According to r²SCAN, Y$_{3}$Mg$_{3}$RhCuAl (P$\bar{6}$) has an electron occupation of the 3p subshell per aluminum atom of 2.8 and a barycentre of the filled part of the Al 3p band referenced to the Fermi energy of -1.66 eV. At the r2SCAN+rVV10 level, Tl$_{3}$TaS$_{4}$ (I$\bar{4}$3m) shows an electron occupation of the 6s subshell per thallium atom of 1.9, a DOS-weighted average of E − E$_{VBM}$ over occupied Tl 6s states of -3.57 eV, an electron occupation of the 6p subshell per thallium atom of 1.0, an electron occupation of the 5d subshell per tantalum atom of 3.6, an electron occupation of the 3p subshell per sulfur atom of 4.5 and a DOS-weighted average of E − E$_{VBM}$ over occupied S 3p states of -1.61 eV. At the r²SCAN level, Zr$_{2}$MnFe (Fm$\bar{3}$m) shows an electron occupation of the 4d subshell per zirconium atom of 3.2, a barycentre of the filled part of the Zr 4d band referenced to the Fermi energy of -1.99 eV, an electron occupation of the 3d subshell per manganese atom of 5.6, a barycentre of the filled part of the Mn 3d band referenced to the Fermi energy of -2.94 eV, an electron occupation of the 3d subshell per iron atom of 6.8 and a barycentre of the filled part of the Fe 3d band referenced to the Fermi energy of -2.07 eV. According to r²SCAN, Ca2Rh3As (R-3m) has an electron occupation of the 4d subshell per rhodium atom of 8.6, a barycentre of the filled part of the Rh 4d band referenced to the Fermi energy of -2.21 eV, an electron occupation of the 4s subshell per arsenic atom of 1.6, a barycentre of the filled part of the As 4s band referenced to the Fermi energy of -12.14 eV, an electron occupation of the 4p subshell per arsenic atom of 3.8 and a barycentre of the filled part of the As 4p band referenced to the Fermi energy of -4.42 eV. According to r²SCAN, AcRh$_{2}$Sn (R$\bar{3}$m) has an electron occupation of the 6d subshell per actinium atom of 2.0, a barycentre of the filled part of the Ac 6d band referenced to the Fermi energy of -2.59 eV, an electron occupation of the 5f subshell per actinium atom of 0.4, a barycentre of the filled part of the Ac 5f band referenced to the Fermi energy of -2.40 eV, an electron occupation of the 4d subshell per rhodium atom of 8.4 and a barycentre of the filled part of the Rh 4d band referenced to the Fermi energy of -2.19 eV. According to r²SCAN, ScTaAl$_{2}$ (Pmmm) has an electron occupation of the 3d subshell per scandium atom of 2.0, a barycentre of the filled part of the Sc 3d band referenced to the Fermi energy of -1.68 eV, an electron occupation of the 5d subshell per tantalum atom of 4.2, a barycentre of the filled part of the Ta 5d band referenced to the Fermi energy of -2.04 eV, an electron occupation of the 3p subshell per aluminum atom of 2.3 and a barycentre of the filled part of the Al 3p band referenced to the Fermi energy of -3.06 eV. At the r²SCAN level, GaSnSbO$_{6}$ (P$\bar{3}$1c) shows an electron occupation of the 4s subshell per gallium atom of 0.5, a DOS-weighted average of E − E$_{VBM}$ over occupied Ga 4s states of -5.77 eV, an electron occupation of the 4p subshell per gallium atom of 0.7, a DOS-weighted average of E − E$_{VBM}$ over occupied Ga 4p states of -3.54 eV, an electron occupation of the 5s subshell per tin atom of 0.7 and a DOS-weighted average of E − E$_{VBM}$ over occupied Sn 5s states of -6.72 eV. According to r²SCAN, La$_{2}$MgIn (Fm$\bar{3}$m) has an electron occupation of the 5d subshell per lanthanum atom of 2.4, a barycentre of the filled part of the La 5d band referenced to the Fermi energy of -1.35 eV, an electron occupation of the 4f subshell per lanthanum atom of 0.1, a barycentre of the filled part of the La 4f band referenced to the Fermi energy of -0.82 eV, an electron occupation of the 5s subshell per indium atom of 1.2 and a barycentre of the filled part of the In 5s band referenced to the Fermi energy of -5.30 eV. According to r²SCAN, BaIrO$_{3}$ (P6$_{3}$mc) has an electron occupation of the 5p subshell per barium atom of 5.9, a barycentre of the filled part of the Ba 5p band referenced to the Fermi energy of -12.41 eV, an electron occupation of the 5d subshell per iridium atom of 6.7, a barycentre of the filled part of the Ir 5d band referenced to the Fermi energy of -3.99 eV, an electron occupation of the 2p subshell per oxygen atom of 4.9 and a barycentre of the filled part of the O 2p band referenced to the Fermi energy of -4.14 eV. At the r2SCAN+rVV10 level, CaRhBi$_{3}$ (Amm2) shows an electron occupation of the 4d subshell per rhodium atom of 8.5, a barycentre of the filled part of the Rh 4d band referenced to the Fermi energy of -2.30 eV, an electron occupation of the 6s subshell per bismuth atom of 1.8, a barycentre of the filled part of the Bi 6s band referenced to the Fermi energy of -10.95 eV, an electron occupation of the 6p subshell per bismuth atom of 3.4 and a barycentre of the filled part of the Bi 6p band referenced to the Fermi energy of -2.73 eV. At the r2SCAN+rVV10 level, C24H16Cl2Cu2N2O2 (P-1) shows an electron occupation of the 2p subshell per carbon atom of 2.6, a DOS-weighted average of E − E$_{VBM}$ over occupied C 2p states of -6.09 eV, an electron occupation of the 2p subshell per oxygen atom of 3.8, a DOS-weighted average of E − E$_{VBM}$ over occupied O 2p states of -7.11 eV, an electron occupation of the 3p subshell per chlorine atom of 5.6 and a DOS-weighted average of E − E$_{VBM}$ over occupied Cl 3p states of -3.95 eV. At the r²SCAN level, TiAu$_{2}$Zn$_{3}$ (C2/m) shows an electron occupation of the 3d subshell per titanium atom of 3.2, a barycentre of the filled part of the Ti 3d band referenced to the Fermi energy of -1.77 eV, an electron occupation of the 5d subshell per gold atom of 9.7, a barycentre of the filled part of the Au 5d band referenced to the Fermi energy of -5.41 eV, an electron occupation of the 3d subshell per zinc atom of 10 and a barycentre of the filled part of the Zn 3d band referenced to the Fermi energy of -7.67 eV.